Calculated properties

HSE06 predicts that Nb1 V1 [Cmmm, #65] has an electronic density of states near the Fermi level (within about 0.2 eV) of 1.168 states/eV per atom and a Fermi-surface average of v<sub>F</sub> of 5.088 10⁵ m/s. HSE06 predicts that As1 Au1 [Cmcm, #63] has an electronic density of states near the Fermi level (within about 0.2 eV) of 0.333 states/eV per atom and a Fermi-surface average of v<sub>F</sub> of 6.921 10⁵ m/s. HSE06 gives ZrTiPd [P4/nmm] an electronic density of states near the Fermi level (within about 0.2 eV) of 0.584 states/eV per atom. r2SCAN+SOC gives LaPt2Sn [R-3m] (on the lattice of LaPt2Ga) an electronic density of states near the Fermi level (within about 0.2 eV) of 0.524 states/eV per atom and a Fermi-surface average of v<sub>F</sub> of 5.958 10⁵ m/s. r²SCAN gives Pt1 Sn1 Te6 Zr1 [Cm, #8] an electronic density of states near the Fermi level (within about 0.2 eV) of 0.127 states/eV per atom. r2SCAN+D3(BJ) gives Ge3 S3 Se1 Te2 [P31m, #157] (with the lattice vectors of Hf<sub>3</sub>S<sub>3</sub>SeTe<sub>2</sub>) an electronic density of states near the Fermi level (within about 0.2 eV) of 0.464 states/eV per atom. PBEsol predicts that Co1 Mo4 Nb1 [Cmm2, #35] ((001)-plane biaxial strain: +2.4%) has an electronic density of states near the Fermi level (within about 0.2 eV) of 0.760 states/eV per atom, an energy difference ΔE with respect to the unstrained lattice of 19.59 meV atom⁻¹ and a mean in-plane stress (negative in compression) of 8.441 GPa. AM05 predicts that Rh1 Zr3 [Pm-3n, #223] has an electronic density of states near the Fermi level (within about 0.2 eV) of 1.254 states/eV per atom. LDA predicts that Nb1 W2 [Fd-3m, #227] has an electronic density of states near the Fermi level (within about 0.2 eV) of 1.162 states/eV per atom. LDA (VWN) predicts that Ag2 B1 Pd6 [Fm-3m, #225] (remark: doubtful) has an electronic density of states near the Fermi level (within about 0.2 eV) of 0.449 states/eV per atom. TM gives Nb6 Pd1 Ta1 [I4/mmm, #139] an electronic density of states near the Fermi level (within about 0.2 eV) of 0.809 states/eV per atom. MS-PBEl predicts that Ag1 Zr3 [P-6m2, #187] has an electronic density of states near the Fermi level (within about 0.2 eV) of 1.047 states/eV per atom and a Fermi-surface average of v<sub>F</sub> of 3.272 10⁵ m/s.